DFT results

* MoNbSe3Te (P3m1), -1.6% biaxial strain in the (0001) plane: PBE+D3(BJ) strain normal to the (0001) plane 0.760 %
* Ru2B3 (P63/mmc), -1% biaxial strain in the (0001) plane: PBEsol strain normal to the (0001) plane 0.419 %